Calculated properties

fluorite CeO2, vacancy on the oxygen sublattice by r2SCAN with HSE06 band edges (remark: further charges may be stable) => ZPL energy for hole capture by the +1 charge state 2.98 eV, reorganization energy for hole capture by the q = +1 defect 0.55 eV, average phonon energy for hole capture in charge state +1 63 meV, Huang–Rhys factor S (lower bound, hole capture, q = +1) 8.7, classical hole capture barrier from the configuration coordinate diagram (initial charge +1) 2.70 eV, PL peak position for radiative hole capture by the +1 charge state 2.43 eV
Pt2HfSi(1 1 2) surface (Cmcm, orthorhombic), terminated by PtSi over PtHf by r2SCAN meta-GGA => specific surface energy 1.66 J/m^2
KSn2Br5(0 0 1) surface (I4/mcm, tetragonal), terminated by half a plane of K over 2 Br, from the bulk band edges by HSE06 hybrid DFT => electron affinity 2.61 eV
luzonite-type InGa3N4, magnesium-for-indium substitution by DD-RSH-CAM (remark: further charges may be stable) => (0/-) CTL above the VBM 0.65 eV, (0/-) CTL below the CBM 1.74 eV
wolframite-type GaTaO4 (P2/c) by r2SCAN meta-GGA => formation enthalpy -2.69 eV/atom
Ca3Pd3Ge (Cmcm, orthorhombic), calcium vacancy (V_Ca) diffusion, path: the easiest that leads in all three directions by r2SCAN on a learned potential's paths => migration barrier E_m for 3D percolation 0.77 eV
Ti2In2N(0001) surface (R-3m, rhombohedral), terminated by In over Ti by r2SCAN meta-GGA => outward relaxation of surface In atoms relative to the slab center 0.06 Å
Rb7Au5O2 (Immm), (001) surface, ending in Au over 2 Rb by r2SCAN meta-GGA => specific surface energy 0.15 J/m^2
La3Nb2N5Se2(1 0 3) surface (I4/mmm, tetragonal), terminated by N over Nb (out of NbN), LaN (out of La2N) and NbN and, on the other side, terminated by La (out of La2N) over N (out of NbN) and Se by r2SCAN meta-GGA => average surface formation energy 1.26 J/m^2, isotropic part of the mean tensile surface stress 0.6 N/m
TaW7 (Im-3m, cubic), Ba at infinite dilution by r2SCAN meta-GGA (remark: it replaces W; with a chemical potential of 0.0 eV for the replaced atom) => solution enthalpy referenced to the pure solute element 7.39 eV
Ce2NiGa10(1 0 1) surface (I4/mmm, tetragonal), terminated by Ga over Ga, Ga, Ga and Ce by r2SCAN meta-GGA => magnetization integrated within the sphere around each topmost Ce atom 1.07 μ_B
MoAl4(0 0 1) surface (Cm, monoclinic), terminated by 2 Al over 2 Al by r2SCAN meta-GGA => WF 4.23 eV
Mg2SnS4 (Pnma, orthorhombic), antimony-for-tin substitution, defect formation energy minimized over growth conditions by r2SCAN with HSE06 band edges => ΔH_f (E_F = E_VBM + E_g/2) 0.67 eV
Bi2Te2O7(0 0 1) surface (C2/m, monoclinic), terminated by half a plane of O over Te, from the bulk band edges by HSE06 hybrid DFT => electron affinity 2.12 eV
pseudowollastonite (CaSiO3) (C2/c, monoclinic), fluorine-for-oxygen substitution, site (0.15, 0.15, 0.19), multiplicity 8, Wyckoff letter f by HSE06 hybrid DFT => (+/-) CTL above the VBM 5.04 eV, (+/-) CTL below the CBM 1.50 eV
RbGaCr2O8 (C2/m, monoclinic), vacancy on the chromium sublattice by r2SCAN with HSE06 band edges => number of unpaired electrons (q = +2) 0.00, number of unpaired electrons (q = +1) 1, number of unpaired electrons (q = 0) 0.00, number of unpaired electrons (q = -1) 1